Calculated properties

At the r2SCAN meta-GGA level, VCr2Ge (P42/mmc) shows an interband contribution to ε2 at 0.5 eV of 50, an interband contribution to ε2 at 0.75 eV of 46, an interband contribution to ε2 at 1 eV of 42, an interband contribution to ε2 at 1.25 eV of 38, an interband contribution to ε2 at 1.5 eV of 37 and an interband contribution to ε2 at 2 eV of 26. According to r2SCAN meta-GGA, YRuRh2Ga4 (R-3m) has an interband contribution to ε2 at 3 eV of 12 and an interband contribution to ε2 at 5 eV of 7.2. According to r2SCAN meta-GGA, Sc3Au5 (P-62m) has an interband contribution to ε2 at 0.5 eV of 95, an interband contribution to ε2 at 0.75 eV of 44, an interband contribution to ε2 at 1 eV of 37, an interband contribution to ε2 at 1.25 eV of 27, an interband contribution to ε2 at 1.5 eV of 15 and an interband contribution to ε2 at 2 eV of 17. According to r2SCAN meta-GGA, TiCrGe (I4/mmm) has an interband contribution to ε2 at 0.5 eV of 40, an interband contribution to ε2 at 0.75 eV of 44, an interband contribution to ε2 at 1 eV of 35, an interband contribution to ε2 at 1.25 eV of 27, an interband contribution to ε2 at 1.5 eV of 25 and an interband contribution to ε2 at 2 eV of 21. According to r2SCAN meta-GGA, Ca2Pt3Ge2 (C2/m) has an interband contribution to ε2 at 0.5 eV of 67, an interband contribution to ε2 at 0.75 eV of 45, an interband contribution to ε2 at 1 eV of 34, an interband contribution to ε2 at 1.25 eV of 27, an interband contribution to ε2 at 1.5 eV of 21 and an interband contribution to ε2 at 2 eV of 11. At the r2SCAN meta-GGA level, Hf3MoC4 (R-3m) shows an interband contribution to ε2 at 3 eV of 12 and an interband contribution to ε2 at 5 eV of 11. According to r2SCAN meta-GGA, HfCo4Pd (F-43m) has an interband contribution to ε2 at 3 eV of 17 and an interband contribution to ε2 at 5 eV of 9.4. At the r2SCAN+rVV10 level, Cu2HgGeTe3S (Cm) shows an interband contribution to ε2 at 3 eV of 9.9 and an interband contribution to ε2 at 5 eV of 9.0. According to r2SCAN+rVV10, Ba2LaIn2Sb4 (C2/m) has an interband contribution to ε2 at 0.5 eV of 9.6, an interband contribution to ε2 at 0.75 eV of 8.5, an interband contribution to ε2 at 1 eV of 9.0, an interband contribution to ε2 at 1.25 eV of 8.0, an interband contribution to ε2 at 1.5 eV of 8.9 and an interband contribution to ε2 at 2 eV of 9.8. According to r2SCAN meta-GGA, MgRhAuZn (F-43m) has an interband contribution to ε2 at 0.5 eV of 36, an interband contribution to ε2 at 0.75 eV of 17, an interband contribution to ε2 at 1 eV of 12, an interband contribution to ε2 at 1.25 eV of 12, an interband contribution to ε2 at 1.5 eV of 13 and an interband contribution to ε2 at 2 eV of 11. At the r2SCAN meta-GGA level, La2SnO2 (I4/mmm) shows an interband contribution to ε2 at 3 eV of 10 and an interband contribution to ε2 at 5 eV of 4.0. According to r2SCAN meta-GGA, La3Ru2Ga3 (C2/m) has an interband contribution to ε2 at 0.5 eV of 65, an interband contribution to ε2 at 0.75 eV of 49, an interband contribution to ε2 at 1 eV of 39, an interband contribution to ε2 at 1.25 eV of 30, an interband contribution to ε2 at 1.5 eV of 24 and an interband contribution to ε2 at 2 eV of 22. At the r2SCAN+rVV10 level, BiInS2 (C2/m) shows an interband contribution to ε2 at 0.5 eV of 0.32, an interband contribution to ε2 at 0.75 eV of 1.4, an interband contribution to ε2 at 1 eV of 2.3, an interband contribution to ε2 at 1.25 eV of 1.7, an interband contribution to ε2 at 1.5 eV of 3.0 and an interband contribution to ε2 at 2 eV of 5.5. According to r2SCAN meta-GGA, ErZnAl (P63/mmc) has an interband contribution to ε2 at 3 eV of 13 and an interband contribution to ε2 at 5 eV of 8.1. According to r2SCAN meta-GGA, BaSrPd10 (Pmmm) has an interband contribution to ε2 at 0.5 eV of 38, an interband contribution to ε2 at 0.75 eV of 36, an interband contribution to ε2 at 1 eV of 33, an interband contribution to ε2 at 1.25 eV of 36, an interband contribution to ε2 at 1.5 eV of 30 and an interband contribution to ε2 at 2 eV of 16. At the r2SCAN meta-GGA level, Mg3Cu4Ga2 (C2/m) shows an interband contribution to ε2 at 3 eV of 11 and an interband contribution to ε2 at 5 eV of 4.6. At the r2SCAN meta-GGA level, SrPd2In (Pmma) shows an interband contribution to ε2 at 3 eV of 8.0 and an interband contribution to ε2 at 5 eV of 3.7. At the r2SCAN meta-GGA level, ScMg2Ag (I4/mmm) shows an interband contribution to ε2 at 0.5 eV of 77, an interband contribution to ε2 at 0.75 eV of 56, an interband contribution to ε2 at 1 eV of 38, an interband contribution to ε2 at 1.25 eV of 27, an interband contribution to ε2 at 1.5 eV of 21 and an interband contribution to ε2 at 2 eV of 15. At the r2SCAN meta-GGA level, BaCaZn3 (Cmcm) shows an interband contribution to ε2 at 0.5 eV of 85, an interband contribution to ε2 at 0.75 eV of 57, an interband contribution to ε2 at 1 eV of 31, an interband contribution to ε2 at 1.25 eV of 25, an interband contribution to ε2 at 1.5 eV of 18 and an interband contribution to ε2 at 2 eV of 7.2. At the r2SCAN meta-GGA level, BaPt4Au8 (I4/mmm) shows an interband contribution to ε2 at 3 eV of 11 and an interband contribution to ε2 at 5 eV of 5.7. According to r2SCAN meta-GGA, orthorhombic CoTe2 has an interband contribution to ε2 at 3 eV of 15 and an interband contribution to ε2 at 5 eV of 6.2. According to r2SCAN meta-GGA, Ta4CS5 (C2/m) has an interband contribution to ε2 at 0.5 eV of 5.6, an interband contribution to ε2 at 0.75 eV of 5.6, an interband contribution to ε2 at 1 eV of 5.9, an interband contribution to ε2 at 1.25 eV of 7.6, an interband contribution to ε2 at 1.5 eV of 11 and an interband contribution to ε2 at 2 eV of 14. According to r2SCAN meta-GGA, La3Ni3Si (C2/m) has an interband contribution to ε2 at 0.5 eV of 75, an interband contribution to ε2 at 0.75 eV of 48, an interband contribution to ε2 at 1 eV of 38, an interband contribution to ε2 at 1.25 eV of 28, an interband contribution to ε2 at 1.5 eV of 24 and an interband contribution to ε2 at 2 eV of 18. According to r2SCAN meta-GGA, PtAg2Zn3 (Cmmm) has an interband contribution to ε2 at 3 eV of 7.0 and an interband contribution to ε2 at 5 eV of 4.9.